{"compound": "Ga3P2N", "space_group": "Cmc2_1, no. 36", "method": "r2SCAN", "excess enthalpy over a mechanical mixture of P63mc GaN and P63mc GaP [meV atom⁻¹]": 103.8}
{"compound": "Ga4P3N", "space_group": "P3m1, no. 156", "method": "PET-OMAD-S (machine-learned potential)", "remark": "doubtful: the cell and its end members may not have kept one structure", "excess enthalpy over a mechanical mixture of P63mc GaN and P63mc GaP [meV atom⁻¹]": 172.6}